MgMn2Au4Al [P4/mmm] by DFT-r2SCAN => Fermi-level DOS including spin-orbit effects 0.29 per eV per atom
BiCu2Y5 [I4/mcm] by DFT-r2SCAN => interband contribution to ε_2 at 3 eV 8.8, interband contribution to ε_2 at 5 eV 6.8